Task: estimate the r²SCAN result for the (10-11) facet of Ti15TaS32 (space group R-3m).
Answer: electron work function 5.78 eV

Q: What does r²SCAN give for the (11-21) facet of La2Al7 (space group P-3m1)?
A: The electron work function is 3.78 eV.

Q: What does GGA-PBEsol give for the (021) facet of Hf2CuSi4 (space group Cmcm)?
A: The electron work function is 4.62 eV.

Task: estimate the r²SCAN result for the (111) facet of ordered W0.5Mo0.5 (space group Cmmm).
Answer: electron work function 4.71 eV

Q: What does r²SCAN give for the (112) facet of Ti5Rh6Al (space group Immm)?
A: The electron work function is 3.97 eV.

Q: What does r²SCAN give for the (10-13) facet of TiNbGa (space group P63/mmc)?
A: The electron work function is 3.97 eV.

Task: estimate the r²SCAN+rVV10 result for the (310) facet of antiperovskite La3SnC.
Answer: electron work function 2.55 eV

Q: What does r²SCAN give for the (110) facet of HfRh2Au (space group P4/mmm)?
A: The electron work function is 4.30 eV.

Task: estimate the r²SCAN result for the (110) surface of Co3Ir (space group Pm-3m).
Answer: electron work function 4.61 eV

Task: estimate the r²SCAN result for the (210) facet of WNiSi (space group Pnma) (spin polarization neglected).
Answer: electron work function 4.93 eV

Task: estimate the RPBE result for the (10-11) facet of ZrMn6Ge6 (space group P6/mmm).
Answer: electron work function 4.35 eV

Task: estimate the r²SCAN result for the (112) surface of Nb4CuSi (space group P4/mcc).
Answer: electron work function 4.04 eV